Calculated properties

Fe3O4 (space group Cmcm), As substituting for O (site 2 of 3), 1 in 24 by HISS => maximum site-projected spin moment 4.179 μ_B
MnSb4Se7 (space group C2/m, no. 12), neutral interstitial O atom (O_i), supercell of 36 atoms by HSEsol (remark: not the ground state) => maximum site-projected spin moment 4.492 μ_B
AgSnCrSe3 (space group Cmcm), (010) surface, 14.4 Å film by HSEsol => maximum site-projected spin moment 3.144 μ_B
Br2Cl4Rb2Zr (space group C2/m, no. 12), Zr-site Y (Y_Zr), 1 in every 4 substituted by r2SCAN meta-GGA => maximum site-projected spin moment 0.137 μ_B